With RPBE//rev-vdW-DF2, we obtain for the reaction AlH(CH3)Cl* → AlHCl* + CH3* on Al/Ir-terminated IrAl(110) a transition-state energy referenced to the vapor-phase reactant of -1.41 eV.
Calculations on the bond scission of adsorbed SiF(CH3)3 that gives Si(CH3)3* and F* on ruthenium (0001) with RPBE//rev-vdW-DF2 (remark: a lower path, on which other bonds change too, may exist; only an estimate, as no saddle converged) yield a transition-state energy referenced to the vapor-phase reactant of 2.04 eV.
With rev-vdW-DF2, we obtain for NH3* → NH2* + H* on EtCp-precovered Ir(111) (1.9 EtCp/nm²) (1.61 nm² surface supercell) (remark: this method missed its lab check on clean surfaces' barriers; any barrier to entering the layer is left out) a transition-state energy referenced to the vapor-phase reactant of 0.28 eV.
Calculations on the decomposition of surface-bound MoOCl4 to surface-bound MoCl4 and O on Mo(321) with 10.8 coadsorbed H atoms per nm² (1.11 nm² surface supercell) with r²SCAN+rVV10//rev-vdW-DF2 (remark: the same calculation in rev-vdW-DF2 missed its lab check on clean surfaces' barriers; the barrier may be too high, as the path starts above the reactants' lowest state; the layer rearranges into a higher form than its reference, and a lower one may exist; further bonds break past the saddle) yield a transition-state energy referenced to the vapor-phase reactant of -5.42 eV.